Task: estimate the HSE06-D3(BJ) on r²SCAN+rVV10 geometries result for one Br atom on free-standing pristine monolayer 1H-WS2 (remark: r2SCAN+rVV10 missed the one such barrier measured; bonds of the sheet break open; new bonds form within the sheet; the atom probably desorbs more easily than it passes; partly strain, at r2SCAN+rVV10's lattice constant).
Answer: through-sheet diffusion barrier measured from the landing position 9.40 eV

Q: What does r²SCAN+rVV10 give for a surface Hf atom (bonded to 6 O; 1.7 Å below the adsorbate-free surface's top heavy atom) beside the adsorbed product of the step O-H* + O-Hf(NEtMe)3* → (O)2Hf(NEtMe)2* + HNEtMe (earlier: Hf(NEtMe)4 binds at O-H and loses NEtMe as HNEtMe) on a-HfO2 (6.7 OH/nm²) (surface coverage 0.84 nm⁻²) (remark: one small patch, and a learned potential made the glass; the product may have lower forms)?
A: The min. Hf-O bond distance is 1.97 Å and the largest bond length d(Hf–O) is 2.31 Å.

Q: What does r²SCAN on r²SCAN+rVV10 geometries give for an O atom (bonded to H and C; donating an H bond to O) of intact adsorbed acetic acid on clean (101)-oriented anatase-type TiO2 surface (surface coverage 0.86 nm⁻²)?
A: The net Bader charge of the oxygen atom in the ground state is -1.24 e, the q_Bader(O) with the core hole (hole charge included) is -0.73 e and the adsorbate's uptake of Bader electrons in response to core ionisation (overstates the charge transfer) is 0.18.

Q: What does RPBE//r²SCAN+rVV10 give for the reaction F* + BF2* → BF3 (ligand's removal by a reducing agent's fragment; following BF3 → BF2* + F*; the grafted B is bonded to one Pt of the surface) on bare Pt(111) (1.07 nm² cell) (remark: not checked against measurements; its electronic state is in doubt; the saddle may be that of another motion)?
A: The activation energy is 0.27 eV, the energy barrier of the reverse surface reaction, from adsorbed products is 1.71 eV and the effective energy barrier including the desorption step (largest climb from any state to any later state) is 0.27 eV.

Q: What does r²SCAN give for a free-standing 0.59 nm thick (001) film of TaAs [I41md] (4 atomic layers, unlike faces with the top one Ta-terminated, with 8.4 N atoms/nm² adsorbed in an ordered layer on the top face, 300 K, current along the more conductive in-plane <100> axis) (remark: not checked against measurements; for the clean film: magnetic here, unlike the bulk, perhaps spuriously)?
A: The fraction of the adsorbate-free film's ballistic conductance along the same lattice direction is 1.93.

Task: estimate the r²SCAN-D4/SMD//B3LYP-D4 result for the acid hydrolysis of the Si–Cl bond in Si(SiH3)3–Cl (a cluster model of halogen-etched silicon) by H3O⁺ in aqueous solution (6 additional explicit water molecules, 1 M etchant, direct pathway without adduct formation) (remark: this method missed its lab check; probably too high, as the hydronium must stay beside the bond).
Answer: free energy of the pre-reaction complex with respect to the isolated reactants at 25 °C 34.1 kJ/mol, free energy of activation (ΔG‡) measured from the separate reactants for Si-Cl bond rupture accompanied by Si-O bond formation and hydrogen transfer at 25 °C 46.8 kJ/mol and relative free energy of the product complex (PC) at 25 °C, with the sum of the isolated reactants set to zero 17.0 kJ/mol

Task: estimate the PBEsol ΔSCF on r²SCAN+rVV10 geometries result for an F atom (in F3Ti; bonded to Ti; one of 3 alike) of the adsorbed product of the step N-H* + TiF4 → N-TiF3* + HF on TiN(111), with a full layer of NH in the places of the next N (coverage 1.08 per nm²) (remark: its lab check passed, but had no case like this; an idealized termination; the product may have lower forms).
Answer: binding energy of the F 1s photoemission line (zero at the Fermi level, calibrated using one measured line) 685.29 eV

Q: What does harmonic transition-state theory on RPBE//rev-vdW-DF2 give for the reaction Ir(hfac)(CO)2* → Ir(CO)2* + hfac* on Ir(211) precovered with 7.7 CO per nm² (1.82 nm² cell, hfac: hexafluoroacetylacetonate) (remark: only an estimate, as no saddle converged; may be too fast, as any rise to the separated fragments isn't counted)?
A: The log₁₀ of the reaction probability per gas-surface collision at 300 °C, without blocking by the layer is -36.4.

Task: estimate the r²SCAN result for a Sb-for-Sn substitution neighboring a N-for-O substitution in rutile SnO2 [P4_2/mnm] (minimum-energy configuration at every charge state) (remark: not checked against measurements).
Answer: E(+/0) - E_VBM 0.95 eV, dε(+1/0)/dP, referenced to the VBM -2 meV/GPa and pressure coefficient of the energy separation from the (+1/0) level up to the CBM 55 meV/GPa

Q: What does r²SCAN+rVV10 give for the band of the bend of OH bonded to Si (mixed with the Si-O stretch of OH bonded to Si; motion of the slab's own bonds; 2 modes per cell) at the reacting site before the step O-H* + HfCp2Me2 → O-Hf(C5H5)2Me* + CH4 on α-cristobalite SiO2(101) surface with 4.9 single silanol groups per nm² (cell area 1.6 nm²) (remark: not checked against measurements)?
A: The infrared band strength per cell for out-of-plane polarisation is 7.6 km/mol.

Q: What does rev-vdW-DF2 give for the band of the Cu-O stretch of O bonded to three Cu and Hf (mixed with the symmetric Hf-O stretch of O bonded to three Cu and Hf; the higher in wavenumber of 2 such; one mode per cell) at the reacting site after the step HfCl4 → HfCl3* + Cl* on bare Cu2O(111) (1.2 nm² cell) (remark: another termination may be more stable; the product may have lower forms)?
A: The mean bond distance of the stretching bonds is 1.917 Å.

Q: What does HSE give for a missing Si atom neighboring a P-for-Si substitution in 4H-SiC (Si_h–Si_k site pair, M(q = -2) = 1 μ_B, M(q = -3) = 0 μ_B)?
A: The offset ΔQ of the potential energy curve minima for charge states -2 and -3 is 0.72 amu^½ Å and the maximum atomic displacement between charge states -2 and -3 is 0.07 Å.

Q: What does detailed balance with unit sticking on r²SCAN+rVV10//rev-vdW-DF2 give for N(CH3)3 adsorbed on Al-terminated Ni2Al3(10-11) (remark: the same calculation in rev-vdW-DF2 missed its lab check on binding energies)?
A: The log10 k_des (s⁻¹) at 200 °C is 5.1, the log10 k_des (s⁻¹) at 300 °C is 7.1 and the log10 k_des (s⁻¹) at 400 °C is 8.5.

Q: What does GGA-PBEsol give for randomly placed S atoms on Si sites in NiSi [Pnma] (12.0 per 100 lattice sites, or 24% of the Si sites)?
A: The typical S–S NN distance is 3.18 Å, the typical interatomic distance from sulfur to the closest silicon atom is 2.77 Å, the typical interatomic distance from sulfur to the closest nickel atom is 2.21 Å, the typical Si–Si NN distance is 2.66 Å, the typical interatomic distance from silicon to the closest nickel atom is 2.28 Å and the typical Ni–Ni NN distance is 2.58 Å.

Task: estimate the r²SCAN result for cleavage along a (100) plane doped with Ir at Mo sites in cubic Mo [Im-3m] (Γ_Ir = 2.52 nm⁻² (1 per 4 primitive 2D cells), cell charge q = 0, cleaved between atomic planes spaced by 1.58 Å) (remark: r2SCAN probably overstates the clean faces' magnetism).
Answer: decohesion energy for complete rigid separation 6.995 J/m2

Task: estimate the r²SCAN result for Co diffusion along the Σ7 (21-30)[0001] symmetric tilt grain boundary in hcp Ru (remark: this method missed its lab check).
Answer: migration energy of the Co–vacancy pair on Ru sites along [0001] 1.91 eV and migration energy of the Co–vacancy pair on Ru sites along [4-510] 2.67 eV